First-principles data

When orthorhombic Rh3AsP (I2_12_12_1) is calculated with r²SCAN, the volume is 15 Å³/atom.